First-principles data

crystal	symmetry	theory	atomic volume [Å³ per atom]
CaLaPd$_6$Au$_4$	Immm	HSE06	19.4
Mg2AuIn	Fm-3m	r²SCAN+SOC	19.5